diffusion of the pair of substitutional S and a vacancy on Ru sites along the Σ5 (210)[001] symmetric tilt grain boundary in CsCl-type RuAl by RPBE (remark: not checked against measurements; the defect's lowest form includes an antisite, and might come apart) → segregation energy from the same defect in bulk RuAl (negative if bound) -1.88 eV